{"formula": "C8H12Br2Se", "sg": "C2/c", "xc": "r2SCAN+rVV10 shifted to the HSE06 gap", "principal refractive index at 589 nm (axis inclined 19° to c)": 1.74, "index of refraction for b-polarized light (589 nm)": 1.94, "refractive index at 589 nm for light polarized at 13° to a": 2.02}
{"formula": "V2(SO4)3", "sg": "C2/c", "xc": "r2SCAN+U shifted to the HSE06 gap", "refractive index at 589 nm for light polarized at 41° to a": 1.77, "principal refractive index at 589 nm (axis inclined 18° to c)": 1.84, "index of refraction for b-polarized light (589 nm)": 1.86}
{"formula": "oxygen (O)", "sg": "P42/mnm", "xc": "r2SCAN+rVV10 shifted to the HSE06 gap", "ordinary refractive index at 589 nm": 1.50, "n (E ∥ c, λ = 589 nm)": 1.47, "observed": "O2 (solid): refractive index = 1.25 (4 K)"}
{"formula": "magnesium sulphide (MgS)", "sg": "R3m", "xc": "r2SCAN shifted to the HSE06 gap", "ordinary refractive index at 589 nm": 2.02, "n (E ∥ c, λ = 589 nm)": 2.03, "observed": "MgS (B1, Fm-3m): refractive index = 2.271 (at 589 nm); MgS (Fm-3m): refractive index = 2.271 (at 589 nm, 298 K)"}
{"formula": "ordered In0.5Al0.5F3", "sg": "C2/m", "xc": "r2SCAN+rVV10 shifted to the HSE06 gap", "index of refraction for b-polarized light (589 nm)": 1.44, "principal refractive index at 589 nm (axis inclined 33° to c)": 1.46, "refractive index at 589 nm for light polarized at 46° to a": 1.49}
{"formula": "Rb2LiPbBr5", "sg": "Cmc21", "xc": "r2SCAN shifted to the HSE06 gap + spin-orbit coupling", "real part of the refractive index for E ∥ a at 589 nm": 1.97, "index of refraction for b-polarized light (589 nm)": 1.98, "n (E ∥ c, λ = 589 nm)": 1.91}
{"formula": "Na2LiGaI4", "sg": "P2/m", "xc": "r2SCAN+rVV10 shifted to the HSE06 gap", "refractive index at 589 nm for light polarized at 4° to a": 2.18, "index of refraction for b-polarized light (589 nm)": 2.19, "n(589 nm) nearly ⊥ ab": 2.22}
{"formula": "CuHP2O6", "sg": "C2/c", "xc": "r2SCAN+rVV10 shifted to the HSE06 gap", "principal refractive index at 589 nm (axis inclined 31° to c)": 1.69, "index of refraction for b-polarized light (589 nm)": 1.69, "refractive index at 589 nm for light polarized at 12° to a": 1.72}
{"formula": "K6U5V2O23", "sg": "P21/c", "xc": "r2SCAN shifted to the HSE06 gap + spin-orbit coupling", "principal refractive index at 589 nm (axis inclined 3° to c)": 1.89, "589 nm index of refraction with vibration direction approximately normal to (100)": 1.95, "index of refraction for b-polarized light (589 nm)": 1.98}
{"formula": "LiTlPb2Br6", "sg": "R3", "xc": "r2SCAN shifted to the HSE06 gap + spin-orbit coupling", "ordinary refractive index at 589 nm": 2.38, "n (E ∥ c, λ = 589 nm)": 2.36}
{"formula": "C8H2N10O9", "sg": "Fdd2", "xc": "r2SCAN+rVV10 shifted to the HSE06 gap", "real part of the refractive index for E ∥ a at 589 nm": 2.10, "index of refraction for b-polarized light (589 nm)": 1.63, "n (E ∥ c, λ = 589 nm)": 1.89}
{"formula": "C13H10N2O6S", "sg": "P-1", "xc": "r2SCAN+rVV10 shifted to the HSE06 gap", "principal refractive index at 589 nm (axis inclined 46° to c)": 1.80, "index of refraction at 589 nm along a principal axis tilted 24° from b": 1.88, "refractive index at 589 nm for light polarized at 26° to a": 2.04}
{"formula": "AgPt2S4", "sg": "P2/m", "xc": "r2SCAN shifted to the HSE06 gap", "index of refraction for b-polarized light (589 nm)": 4.32, "n(589 nm) nearly ⊥ ab": 4.54, "refractive index at 589 nm for light polarized at 5° to a": 5.08}
{"formula": "AgScGeS3", "sg": "Pnma", "xc": "r2SCAN shifted to the HSE06 gap", "real part of the refractive index for E ∥ a at 589 nm": 3.22, "index of refraction for b-polarized light (589 nm)": 3.39, "n (E ∥ c, λ = 589 nm)": 3.85}
{"formula": "Ca3BiP", "sg": "P21/m", "xc": "r2SCAN+rVV10 shifted to the HSE06 gap", "index of refraction for b-polarized light (589 nm)": 3.23, "refractive index at 589 nm for light polarized at 34° to a": 3.76, "principal refractive index at 589 nm (axis inclined 40° to c)": 4.07}
{"formula": "Ba4Pt3O9", "sg": "P1", "xc": "r2SCAN shifted to the HSE06 gap", "index of refraction at 589 nm along a principal axis tilted 11° from b": 2.19, "principal refractive index at 589 nm (axis inclined 40° to c)": 2.21, "real part of the refractive index for E ∥ a at 589 nm": 2.40}
{"formula": "CaNb3O6", "sg": "Immm", "xc": "r2SCAN shifted to the HSE06 gap", "real part of the refractive index for E ∥ a at 589 nm": 2.44, "index of refraction for b-polarized light (589 nm)": 2.09, "n (E ∥ c, λ = 589 nm)": 2.77}
{"formula": "Ca3Dy2UN6", "sg": "C2/m", "xc": "r2SCAN shifted to the HSE06 gap", "RI (λ = 589 nm, ⊥ ab plane)": 2.61, "real part of the refractive index for E ∥ a at 589 nm": 2.77, "index of refraction for b-polarized light (589 nm)": 2.77}
{"formula": "Na3SrEu2Bi3", "sg": "Amm2", "xc": "r2SCAN+rVV10 shifted to the HSE06 gap", "real part of the refractive index for E ∥ a at 589 nm": 3.58, "index of refraction for b-polarized light (589 nm)": 3.44, "n (E ∥ c, λ = 589 nm)": 3.44}
{"formula": "ScTaSi2O8", "sg": "I-4m2", "xc": "r2SCAN shifted to the HSE06 gap", "ordinary refractive index at 589 nm": 1.94, "n (E ∥ c, λ = 589 nm)": 2.00}
{"formula": "K3TlBr6", "sg": "P21/c", "xc": "r2SCAN+rVV10 shifted to the HSE06 gap", "index of refraction for b-polarized light (589 nm)": 1.92, "589 nm index of refraction with vibration direction approximately normal to (100)": 1.92, "principal refractive index at 589 nm (axis inclined 7° to c)": 1.94}
{"formula": "La2Bi2O7", "sg": "P21", "xc": "r2SCAN shifted to the HSE06 gap", "index of refraction for b-polarized light (589 nm)": 2.15, "n(589 nm) nearly ⊥ ab": 2.30, "refractive index at 589 nm for light polarized at 3° to a": 2.32}
{"formula": "ordered PbBr0.5Cl1.5", "sg": "P3m1", "xc": "r2SCAN shifted to the HSE06 gap + spin-orbit coupling", "ordinary refractive index at 589 nm": 2.27, "n (E ∥ c, λ = 589 nm)": 2.12}
{"formula": "RbMgCoCl5", "sg": "C2/c", "xc": "r2SCAN+U+rVV10 shifted to the HSE06 gap", "refractive index at 589 nm for light polarized at 11° to a": 1.68, "index of refraction for b-polarized light (589 nm)": 1.70, "principal refractive index at 589 nm (axis inclined 32° to c)": 1.71}
{"formula": "TlBe2(BO3)F2", "sg": "R32", "xc": "r2SCAN shifted to the HSE06 gap + spin-orbit coupling", "ordinary refractive index at 589 nm": 1.69, "n (E ∥ c, λ = 589 nm)": 1.66}
{"formula": "Rb2TiSeS2", "sg": "Cmcm", "xc": "r2SCAN+rVV10 shifted to the HSE06 gap", "real part of the refractive index for E ∥ a at 589 nm": 2.30, "index of refraction for b-polarized light (589 nm)": 2.50, "n (E ∥ c, λ = 589 nm)": 3.57}
{"formula": "BaRh2Si9", "sg": "C2/c", "xc": "r2SCAN shifted to the HSE06 gap", "index of refraction for b-polarized light (589 nm)": 6.19, "principal refractive index at 589 nm (axis inclined 13° to c)": 5.09, "refractive index at 589 nm for light polarized at 14° to a": 5.40}
{"formula": "LiAl(PO4)F", "sg": "P-1", "xc": "r2SCAN shifted to the HSE06 gap", "index of refraction at 589 nm along a principal axis tilted 50° from b": 1.57, "principal refractive index at 589 nm (axis inclined 8° to c)": 1.57, "refractive index at 589 nm for light polarized at 35° to a": 1.58}
{"formula": "Rb3NaU3S8", "sg": "R-3m", "xc": "r2SCAN+rVV10 shifted to the HSE06 gap", "ordinary refractive index at 589 nm": 2.73, "n (E ∥ c, λ = 589 nm)": 2.03}
{"formula": "Zn3FeCr8Se16", "sg": "R3m", "xc": "r2SCAN shifted to the HSE06 gap", "ordinary refractive index at 589 nm": 3.32, "n (E ∥ c, λ = 589 nm)": 3.33}
{"formula": "C12H11Br2NO2", "sg": "P-1", "xc": "r2SCAN+rVV10 shifted to the HSE06 gap", "refractive index at 589 nm for light polarized at 22° to a": 1.59, "n(589 nm, E nearly ⊥ ac)": 1.92, "principal refractive index at 589 nm (axis inclined 14° to c)": 2.51}
{"formula": "Ba2NiF6", "sg": "Cmce", "xc": "r2SCAN+U shifted to the HSE06 gap", "real part of the refractive index for E ∥ a at 589 nm": 1.53, "index of refraction for b-polarized light (589 nm)": 1.52, "n (E ∥ c, λ = 589 nm)": 1.52}